AuCoNa2O4 (Amm2, orthorhombic) was studied in r2SCAN+U, where its spacing between the uppermost valence band and the next one of like spin equals 0.03 eV. Within r2SCAN+rVV10, K2TlRuCl6 (P-1) is found to have a spacing between the uppermost valence band and the next one of like spin of 0.00 eV. Within r2SCAN, Ra2PuN3 (Cmcm) is found to have a spacing between the uppermost valence band and the next one of like spin of 0.08 eV. Cu2LiO2 (Pnma, orthorhombic) was studied in r2SCAN, where its spacing between the uppermost valence band and the next one of like spin equals 0.00 eV.